{"formula": "cubic indium sesquioxide", "case": "(N_O + Zn_In) complex, charge +2, spin 1, on the In site with 6 O at a mean 2.19 Å, about C1 symmetry, nucleus: O with 1 N at 1.26 Å, 1.26 Å from the atom with the most spin", "xc": "PBEsol on HSE06 geometries", "¹⁷O isotropic hyperfine coupling constant [MHz]": -10.1, "A_dip(¹⁷O) (A∥ = A_iso + 2A_dip) [MHz]": 24.7, "C_Q(¹⁷O) [MHz]": -6.92, "Voronoi atomic spin population ρ [electrons]": 0.570}
{"formula": "C-type yttrium(III) oxide", "case": "(N_O + V_O) complex, charge +2, spin 1/2, about C1 symmetry, nucleus: O with 4 Y at 2.24 to 2.34 Å, 2.89 Å from the atom with the most spin", "xc": "PBEsol on HSE06 geometries", "¹⁷O isotropic hyperfine coupling constant [MHz]": -5.13, "A_dip(¹⁷O) (A∥ = A_iso + 2A_dip) [MHz]": -8.81, "C_Q(¹⁷O) [MHz]": 1.01, "Voronoi atomic spin population ρ [electrons]": 0.056}